DFT results

formula, symmetry, functional, E_surf [J/m²]
ZrNd2C2Se(10-10) surface, "P63/mmc, #194", r²SCAN, 1.15